We ran hybrid DFT (HSE06) on B on Si's site next to N on O's site in Si2N2O (Cmc21) (charge -1, spin 1/2, about C1 symmetry, nucleus: N with 1 B at 1.60 Å and 2 Si at 1.71 Å, 2.52 Å from the atom with the most spin) and found that its ¹⁴N Fermi contact hyperfine constant is 5.55 MHz, its axial part b of the ¹⁴N hyperfine interaction (A∥ = a_iso + 2b) is 2.13 MHz, its e²Qq/h (¹⁴N) is -2.35 MHz, its η_EFG is 0.30, its spin-up minus spin-down electron count in the atom's Voronoi cell is 0.035 electrons and its atomic s spin population ρ_s (PAW sphere) is 0.002 electrons.